1. amorphous oxide with a metal composition of In:Ga:Zn = 3:1:1, O atom (bonded to 3 In and 1 Zn at 1.95 to 2.21 Å), quenched structure 6, no defects: r²SCAN with semicore states (remark: such values missed their lab check; a learned potential made the glass) quadrupole coupling C_Q of ¹⁷O -1.52 MHz
2. amorphous InGaZnO₄ cooled from the melt at 270 K/ps, In atom (neighbours O at 2.02, 2.06, 2.12 and 2.13 Å; H at 2.06 Å; nearest metal Zn at 3.27 Å; 2.06 Å from the defect) at an O vacancy holding one H (charge 0; as H on metal; the missing O was bonded to 1 In, 1 Ga and 1 Zn; nearest metals Ga at 1.3 Å, Zn at 2.2 Å, In at 2.3 Å, In at 3.1 Å and Ga at 3.5 Å): LAK on r²SCAN geometries (remark: not checked against measurements; a learned potential made the glass; it may ionize in a larger cell; the isotropic part lacks core polarization; this form is never the stable one in HSE06) isotropic ¹¹⁵In hyperfine coupling 252 MHz, principal ¹¹⁵In hyperfine value (smallest in size) 236 MHz, principal ¹¹⁵In hyperfine value (middle in size) 237 MHz, principal ¹¹⁵In hyperfine value (largest in size) 283 MHz
3. InP (F-43m), ordered alloy with Cd on 1 of 8 In sites, neutral In7CdP8 cell of symmetry F-43m, in tension along [111], other stresses relaxed: r2SCAN (remark: on a k-mesh that may miss the band edges) calculated band gap (from the highest filled to the lowest empty level, so zero if the guest adds carriers, at 12.5% tensile strain) 0.00 eV, calculated band gap (from the highest filled to the lowest empty level, so zero if the guest adds carriers, at 15% tensile strain) 0.00 eV, calculated band gap (from the highest filled to the lowest empty level, so zero if the guest adds carriers, at 17.5% tensile strain) 0.00 eV, calculated band gap (from the highest filled to the lowest empty level, so zero if the guest adds carriers, at 18.8% tensile strain) 0.00 eV, calculated band gap (from the highest filled to the lowest empty level, so zero if the guest adds carriers, at 20% tensile strain) 0.00 eV
4. Mo(CH₂CHCH₂)₄ + SiH₂Cl₂ → Mo(CH₂CHCH₂)₃Cl + SiH₂ClCH₂CHCH₂ ligand-exchange transition state in the gas phase, on the singlet surface: ωB97X-D3(BJ) Si-C distance (forming bond) 1.92 Å, Si-C Mayer bond order (forming bond) 0.94
5. amorphous oxide with a metal composition of In:Ga:Zn = 3:1:2, In atom (bonded to 6 O; 3.71 Å from the defect) at an O vacancy with one H 2.3 Å away (charge -1; as H on metal; the missing O was bonded to 3 In and 1 Ga; the metals nearest to the vacant site are Ga at 1.8 Å, In at 2.1 Å, In at 2.3 Å, In at 2.7 Å and Zn at 3.0 Å): r2SCAN (remark: such values missed their lab check, which had only other elements; a learned potential made the glass; the structure isn't a minimum in HSE06; it may ionize in a larger cell; metals trap two of the electrons, and in HSE06 such forms are almost never as stable as charge +1) quadrupole coupling C_Q of ¹¹⁵In 158 MHz, field-gradient asymmetry η 0.39
6. bare a-Al₂O₃, C atom (bonded to H, 2 C and Ru; one of 10 alike) of intact adsorbed RuCp2, areal coverage of 0.90 per square nanometer: r²SCAN ΔSCF on r²SCAN+rVV10 geometries (remark: not checked against measurements; one small patch, and a learned potential made the glass; a bond of the surface opens) core-level C 1s binding-energy shift (relative to C bonded to H, 2 C and Ru in gaseous RuCp2) 1.78 eV, initial-state part of the C 1s shift (relative to C bonded to H, 2 C and Ru in gaseous RuCp2) 2.62 eV, final-state (screening) part of the C 1s shift (relative to C bonded to H, 2 C and Ru in gaseous RuCp2) -0.84 eV
7. zinc selenide, carbon incorporated on the zinc sublattice (C_Zn): HSE06 (remark: the host's gap may be too narrow) transition level above valence band (+1/-1) 1.39 eV, transition level below conduction band (+1/-1) 1.03 eV
8. silicon, substitutional germanium dopant paired with iron in an interstitial position (Ge_Si–Feᵢ), μ_tot(q = +1) = 3 μB, μ_tot(q = 0) = 2 μB: HISS (remark: the pair isn't bound at some charges; such values missed their lab check) emission width at 0 K (hole capture at charge 0) 0.15 eV
9. gaseous SiCl3(hfac), name: trichloro(hexafluoroacetylacetonato)silane: PBE0-D3(BJ)//ωB97X-D3(BJ) (remark: not checked against measurements) vertical ionization energy 10.50 eV, adiabatic ionization energy 9.83 eV, vertical electron affinity 1.51 eV, adiabatic electron affinity 2.95 eV, anion vertical detachment energy 3.76 eV
10. amorphous indium gallium oxide with an atomic In:Ga ratio of 2:1, In atom (bonded to 5 O; to 6 O without the defect; 3.58 Å from the defect) at an O vacancy (charge 0; the missing O was bonded to 2 In and 1 Ga; nearest metals In at 1.7 Å, In at 1.9 Å, Ga at 2.0 Å, In at 3.6 Å and In at 3.8 Å): HSE06 on r²SCAN geometries (remark: such values missed their lab check, which had only other elements; a learned potential made the glass) quadrupole coupling C_Q of ¹¹⁵In 380 MHz
11. pristine (0001) facet of Re, ordered monolayer of the phosphonic acid C4H11O3P (R-PO(OH)2 → RPO3H* + ½ H2, R = butyl): rev-vdW-DF2 (remark: this kind of calculation missed its lab check) packing density with the lowest energy per molecule (out of 3.81, 4.36 and 5.08) 5.08 molecules/nm²
12. reactant complex of the gas-phase abstraction Co(tmeda)Cl2 + O → Co(CH3N(CH2)CH2CH2N(CH3)CH3)Cl2 + OH, quartet; tmeda: tetramethylethylenediamine: PW6B95-D3(BJ)//ωB97X-D3(BJ) (remark: not checked against measurements) enthalpy at 298 K relative to the separated reactants -127.7 kJ/mol
13. sphalerite (zinc sulfide), hydrogen in an interstitial position (Hᵢ), μ_tot(q = +1) = 0 μB, μ_tot(q = 0) = 1 μB: HISS + one-dimensional multiphonon theory with HSE06 coupling (remark: a lower electronic state was found; one charge is never the lowest (negative U); one vibration describes it poorly; such values missed their lab check badly, and real capture can be far faster) direct multiphonon capture cross-section at 300 K (hole capture at charge 0) 9.3e-18 cm²
14. LaAlO₃ with an amorphous structure, one H2O molecule, at the bottleneck of one simulation cell, centered 1.14 Å from the nearest atom of the unperturbed glass, shortest guest–host contact H···O 1.40 Å: r²SCAN on r²SCAN+rVV10 geometries (remark: not checked against measurements; a learned potential made the glass; bonds of the glass change; for the intact gas, which may also react with the glass; the gas reacts beyond the saddle; one of the path's saddles is unconfirmed, so the barrier may be too low; a lower path may be missing) barrier to permeation (highest point of the easiest path through the glass, relative to the free gas) 1.78 eV, barrier to diffusion (highest point of the easiest path through the glass, relative to the lowest site) 2.67 eV
15. amorphous indium gallium oxide with an atomic In:Ga ratio of 1:2, In atom (with a share of the trapped electrons; neighbours O at 2.13, 2.18, 2.23, 2.25 and 2.55 Å; nearest metal In at 2.86 Å; 4.11 Å from the defect) at an O vacancy holding one H (charge -1; as H on metal; the missing O was bonded to 3 Ga; nearest metals Ga at 1.9 Å, Ga at 2.1 Å, Ga at 2.4 Å, Ga at 2.7 Å and Ga at 3.4 Å): LAK on r²SCAN geometries (remark: such values missed their lab check, which had only other elements; a learned potential made the glass; it may ionize in a larger cell; metals trap two of the electrons, and in HSE06 such forms are almost never as stable as charge +1) quadrupole coupling C_Q of ¹¹⁵In 320 MHz, field-gradient asymmetry η 0.15
16. shorted metal-ferroelectric-metal structure of Pca2_1 HfO₂(111) with Ru(0001) as top and bottom electrodes, 6 cation planes thick, hcp Ru strained to fit the film, abrupt single-domain model, polarization counted from cubic fluorite, with 1 O added for each outermost cation at its top interface, polarized toward the top interface, at the interface that the polarization points away from: r²SCAN+rVV10 (remark: not checked against measurements) areal density of contacts from the film's O to the electrode's Ru 11.1 per nm², shortest length of contacts from the film's O to the electrode's Ru 1.98 Å, mean length of contacts from the film's O to the electrode's Ru 2.20 Å, areal density of contacts from the film's Hf to the electrode's Ru 31.2 per nm², shortest length of contacts from the film's Hf to the electrode's Ru 3.00 Å, mean length of contacts from the film's Hf to the electrode's Ru 3.42 Å
17. hydroxylated rutile SnO₂(110) with 4.7 terminal OH and 4.7 bridging OH per nm², reaction O-H* + O-Sn(iPr)(NMe2)2* → (O)2Sn(iPr)(NMe2)* + HNMe2 (later ligand exchange; following O-H* + Sn(iPr)(NMe2)3 → O-Sn(iPr)(NMe2)2* + HNMe2; the grafted Sn is bonded to one O of the surface), in-plane supercell area 1.29 nm²: RPBE//r²SCAN+rVV10 (remark: not checked against measurements; sensitive to the slab's thickness) reaction energy (to the separated products) -0.57 eV, reaction energy (to the adsorbed products, before desorption) -0.54 eV, desorption energy of the gaseous product -0.03 eV
18. a-Al₂O₃/a-In₃GaZn₂O₈ stack, O atom (bonded to 2 Ga at 1.89 Å and 1 In at 2.15 Å; 4.5 Å from the defect's centre; 1.1 Å into the amorphous In3GaZn2O8 from the interface) at an O vacancy (charge +2; 1.1 Å into the amorphous In3GaZn2O8 from the interface) in a stack: r²SCAN ΔSCF on HSE06 geometries (remark: atoms' shifts narrowly missed their lab check; one small model of the interface; includes a wider rearrangement of the stack; not converged with the cell's size) core-level O 1s binding-energy shift (relative to the same atom without the defect) 1.27 eV
19. H-terminated Si(001)-(2×1) slab with both in-plane lattice constants changed by −3.0%, neutral N atom on Si's site, A_cell = 2.22 nm²: rev-vdW-DF2//r²SCAN+rVV10 (remark: r2SCAN+rVV10 missed its lab check; includes a rearrangement of the surface; the dopant has lost some of that site's bonds) segregation energy from the ninth atomic layer to the second atomic layer (negative if favourable) -0.59 eV
20. (001)-stacked superlattice of perovskite-structured SrTiO₃ and SrZrO₃, 2 and 2 cation planes in turn, stress-free, space group Pmc21: HSE06 on r²SCAN+rVV10 geometries (remark: not checked against measurements) calculated band gap 4.26 eV
21. Sn_4 cluster on 1L-MoTe₂, most stable structure located, not reacted with the substrate: rev-vdW-DF2 (remark: the same calculation in r2SCAN+rVV10 missed its lab check) binding energy per atom against isolated adatoms (positive if bound) 1.36 eV, energy to detach one atom as an isolated adatom 1.92 eV, energy to split into adsorbed clusters of 2 and 2 atoms 2.00 eV
22. interstitial H in amorphous In-Si oxide (In:Si = 14:1), 152-atom sample no. 3, Fermi level at the conduction band minimum, against ½H2: r2SCAN (remark: a learned potential made the glass; the activation energy is too high, to judge by measurements on In-Ga-Zn oxides) lowest formation energy plus long-range migration barrier (charge +1) -0.36 eV
23. orthorhombic nickel monosilicide (Pnma), randomly distributed substitutional Sn on Si sites, 6% of Si sites, equivalent to 3.1 per 100 total lattice sites, no thermal vibrations, isotropic average: LDA + Kubo-Greenwood on PBEsol geometries (remark: the extrapolation to zero broadening is over 20% unsure) residual resistivity 7.2 μΩ cm, residual resistivity per defect concentration 2.3 μΩ cm per % of sites
24. aluminum nitride, yttrium incorporated on the aluminum sublattice paired with the aluminum vacancy (Y_Al–V_Al), charge -2, spin 1/2, about Cs symmetry, nucleus: N with 3 Al at 1.86 Å, with the most spin: r²SCAN on HSE06 geometries (remark: in a test radical the isotropic part was over 25% off the all-electron value) isotropic ¹⁴N hyperfine coupling a 46.8 MHz, axial ¹⁴N hyperfine coupling b (A∥ = a + 2b) 35.4 MHz